DFT results

We ran rev-vdW-DF2 on ScInAlN₃ in P3̄m1, no. 164 (remark: doubtful: it includes the strain energy of another functional's geometry) and found that its heat of formation is -1.02 eV per atom.